DFT results

PF3 on Cl/Rh(111) at an Cl precoverage of 6.0 atoms/nm², 1.01 nm² cell by rev-vdW-DF2 (remark: this method missed its lab check on clean surfaces) -> E_ads (negative if bound) -1.63 eV, change in adsorption energy relative to the clean surface (positive = weaker binding) 0.18 eV
silicon-rich hydrogenated amorphous silicon nitride (SiN:H) with 13% H (modelled as Si52N56H16), reaction Si-H + H2O → Si-OH + H2 of one molecule with one Si-H bond, at one 1.49 Å bond picked for a low transition state and for a low product, with the attacked Si bonded to 2 H and 2 N, and the leaving H to 1 Si, at the transition state by r2SCAN+rVV10 (remark: the glass is a bond-switching model) -> wavenumber of the imaginary mode with the remaining glass immobilised 1203 cm⁻¹, leaving-group distance d(Si–H_lg) at the attacked Si 1.91 Å, distance between the attacked Si and the O of the molecule 1.74 Å, O–H distance (O from the molecule, H the transferred atom) 1.10 Å, distance between the leaving H and the transferred H 1.18 Å
polar orthorhombic (Pca21) Hf0.5Zr0.5O2 with Al on 6.25% of the cation sites, Sc on 6.25% of the cation sites and compensating vacancies on 3.12% of the O sites, stress-free, one quasi-random Hf14Zr14Al2Sc2O62 cell by HSE (remark: not checked against measurements; a more distorted form of the stress-free polar phase is lower; uncertain, as one strain is very soft) -> isotropic aggregate bulk modulus, (KV + KR)/2 193 GPa, isotropic aggregate shear modulus, (GV + GR)/2 75 GPa
Na-for-In substitution in a freestanding monolayer of InSe by HSE (remark: the same atoms are lower as another defect; not checked against measurements) -> formation energy when neutral (from bcc Na and solid In) 0.91 eV